polar dissociation of an isolated WO₂H molecule to WO₂⁺ and H⁻ by electron impact by ωB97M-V//ωB97X-D3(BJ) (remark: not checked against measurements) -> minimum energy thermochemically required for the reaction at 0 K 11.39 eV
4H-silicon carbide, Zn substitutional on C, lattice site of multiplicity 2 and Wyckoff letter b, bonded to 4 Si, bond lengths averaging 1.88 Å by G₀W₀@r2SCAN + r2SCAN relaxation energies (remark: a charge may not be stable; an unsure finite-size correction; the host's gap may be too narrow; not converged with the cell's size; not checked against measurements) -> transition level (4+/3+) above Ev 0.25 eV
CH₂CNC adsorbed on CoSi(100) exposing both Co and Si atoms by RPBE//rev-vdW-DF2 (remark: the same calculation in rev-vdW-DF2 missed its lab check) -> formation energy w.r.t. CH₄(g) + NH₃(g) + H₂(g) 5.46 eV
W at the Σ11 (113) symmetric tilt grain boundary about [11̄0] in bcc Mo, on a Mo site at a distance of 2.4 Å from the grain boundary plane, 1 solute atom per 0.99 nm² of boundary by r2SCAN (remark: this method missed its lab check) -> segregation energy relative to a substitutional site in bulk Mo (negative = favorable segregation) 0.03 eV